[DFT-PBEsol] Zn8STe7 [R3m], neutral Te vacancy (site 6 of 7), 48-atom cell, from the pure elements (remark: doubtful: the cells may differ in a second way, such as a distortion that only some of them made, so their differences needn't come from the stated change): E_f = 2.99 eV
[DFT-HSE06] ZnTe [P6422], Ir substituting for Zn, 1 in 12 (remark: doubtful): substitution energy E_sub = 2.26 eV
[DFT-PBEsol] CsNa2TaS4 (100) surface [#121], t_film = 3.6 Å: CBM depth below vacuum = 3.17 eV
[DFT-r2SCAN] GeSiC (010) surface [#8], t_film = 9.9 Å (remark: doubtful: the cells may differ in a second way, such as a distortion that only some of them made, so their differences needn't come from the stated change): geometric slab thickness excluding atomic radii = 8.991 Å